Within hybrid DFT (HSE06), Hf2ZrCN2 in P3m1 is found to have a calculated bandgap of 0.00 eV.